Computed values

## low-density amorphous InGaZnO$_4$ (4.75 g/cm³), In atom (bonded to 5 O at 2.02 to 2.40 Å), no defects, quench #7
HSE06 on r²SCAN geometries results
remark: such values missed their lab check, which had only other elements; a learned potential made the glass
¹¹⁵In NQCC (C_Q): 228 MHz